First-principles data

non-crystalline SiO2 carrying 4.1 OH per nm² of surface, Hf atom (in C12H28HfO4; bonded to 4 O, and to O of the surface) of reacted Hf(OiPr)4 (split into C9H21HfO3 (on O) and C3H7O (on Si)), coverage 0.34 × 10¹⁴ cm⁻² by PBEsol ΔSCF on r2SCAN+rVV10 geometries (remark: its lab check passed, but had no case like this; one small patch, and a learned potential made the glass; the surface is metastable, as it has a lower form; its calibration, in a metal, may not carry over; other products may be lower; less sure for a transition metal in a compound) → Hf 4f7/2 binding energy (referenced to the vacuum level of the adsorbate-free surface, calibrated to one measured line) 20.94 eV
amorphous InGaZnO4, Ga atom (neighbours O at 1.88, 1.88, 1.92 and 2.03 Å; H at 1.69 Å; nearest metal Ga at 3.01 Å; 1.69 Å from the defect) at an O vacancy holding one H (charge -1; as H on metal; the missing O was bonded to 1 In, 1 Ga and 1 Zn; nearest metals Ga at 1.7 Å, Zn at 1.7 Å, In at 2.4 Å, Ga at 2.6 Å and In at 2.9 Å) by r2SCAN ΔSCF (remark: not checked against measurements; a learned potential made the glass; it may ionize in a larger cell; metals trap two of the electrons, and in HSE06 such forms are almost never as stable as charge +1; without the cell's charged background, about 0.2 eV higher per unit of positive charge) → EB(Ga 2p) − ⟨EB(Ga 2p, defect-free film)⟩ -0.36 eV
pristine GaAs (110) facet, F atom (bonded to As of the surface) of reacted XeF2 (split into Xe (with no bond to the surface), F (on Ga) and F (on As)), coverage 0.74 × 10¹⁴ cm⁻² by r2SCAN+rVV10 (remark: other products may be lower) → F(adsorbate)-As(surface) bond distance 1.77 Å, height above the topmost non-hydrogen atom of the adsorbate-free surface 0.9 Å
Ru(0001), with a full layer of H in fcc hollows, N atom (bonded to 2 C and Si) of intact adsorbed SiH3(NEt2), coverage 0.99 per nm² by RPBE ΔSCF on r2SCAN+rVV10 geometries (remark: not checked against measurements) → core-level N 1s binding-energy shift (relative to N bonded to 2 C and Si in gaseous SiH3(NEt2), after adding the adsorbate-free surface's work function) -0.89 eV
Rh(320) surface [Fm-3m], vicinal to (110), no surface reconstruction by PBEsol (remark: not checked against measurements) → workfunction 4.66 eV [experimental value: Rh (Fm-3m): work function = 4.98 eV (thermionic emission)]
polar orthorhombic HfO2 [Pca21], aluminum–vacancy defect pair (Al(Hf)–V(O)), +2 charge state, spin-1/2, at the O site with 4 Hf neighbors at an average distance of 2.18 Å, near-C1 symmetry by HSE06 (remark: the electron may be partly the host's own) → net unpaired spin on all aluminum atoms combined -0.01 electrons, net unpaired spin on all hafnium atoms combined -0.02 electrons, net unpaired spin on all oxygen atoms combined 1.03 electrons
SiH3Cl* → SiH2Cl* + H* on a CoSi(100) slab (Co/Si-terminated) with a preadsorbed Cp coverage of 1.9 nm⁻², simulation cell of 1.56 nm² in the surface plane by optB88-vdW//rev-vdW-DF2 (remark: the same calculation in rev-vdW-DF2 missed its lab check on clean surfaces' barriers) → reverse Ea relative to isolated adsorbed products 0.50 eV, transition-state energy relative to the gas-phase reactant -1.15 eV
clean GaN(11-20) surface, neutral As atom on N's site, 1.14 nm² slab cell by rev-vdW-DF2//r2SCAN+rVV10 (remark: r2SCAN+rVV10 missed its lab check) → E_seg (atomic layer 5 → 1, negative = favorable) -3.50 eV, segregation energy E(atomic layer 2) − E(atomic layer 5) -0.60 eV, segregation energy from the fifth to the third atomic layer (negative if favorable) -0.30 eV, energy of segregation from the 5th to the 4th atomic layer (negative when favoured) -0.08 eV